DFT results

When K6P6O18·3H2O in No. 11 is calculated with DFT-r2SCAN, the nearest neighbours (H–O) is 0.97 Å, the nearest neighbours (P–O) is 1.48 Å and the nearest neighbours (K–O) is 2.69 Å.

We ran DFT-r2SCAN on ZnV4AsN2 in No. 187 and found that its quadrupole coupling size (As) is 83.8 MHz, its highest NQR line (As) is 42.1 MHz, its field gradient Vzz (N) is 0.27 ×10²¹ V/m², its field gradient's asymmetry (N) is 0.33, its quadrupole coupling size (N) is 0.134 MHz and its highest NQR line (N) is 0.111 MHz.

We ran DFT-r2SCAN on PdNiSc in No. 12 and found that its colour CIELAB (L*) is 78, its colour CIELAB (a*) is 1, its colour CIELAB (b*) is 1 and its colour CIELAB (C*) is 2.

When BaCsSbF6 in No. 143 is calculated with DFT-r2SCAN, the energy above hull is 46 meV/atom, the cohesive energy is 4.36 eV/atom, the density is 5.16 g/cm³ and the formation energy with spin-orbit coupling is -3.180 eV/atom.